At the r²SCAN+rVV10 level, MoO2Cl2 adsorbed on a full inhibitor layer of thiophene (bound by thiophene → C4H4S*; 2.6 per nm²), less one molecule per cell, on Mo (110), bare (lateral cell area: 1.54 nm²) shows a shortest distance from the molecule's O to the surface's Mo of 2.04 Å, a min. d(Mo···Mo) between adsorbate and surface of 2.50 Å, a Mo height of the precursor above the pristine layer's top heavy atom of -0.5 Å and a net QTAIM (Bader) charge of the adsorbed species of -2.57 e.